Simulation summary

cubic H₈Np₃Y (#221) was studied in r2SCAN+SOC (remark: doubtful: it includes the strain energy of another functional's geometry), where its energy of mixing ΔE_mix (reference states: NpH₂ and YH₂, both in space group Fm3̄m) equals -13.73 meV per atom.